Simulation summary

hollandite-type manganese dioxide, element: Mn; PBEsol+U+V (U and V by linear response); highest PBEsol+U+V on-site magnetic moment 2.78 Bohr magnetons
Sr2MgRhO6 in I4/m, element: Rh; PBEsol+U+V (U and V by linear response); highest PBEsol+U+V on-site magnetic moment 1.18 Bohr magnetons